Computed values

- Rb2UO2Se2 (C2/m, No. 12): r2SCAN+rVV10 energy separation between the two highest valence bands 0.15 eV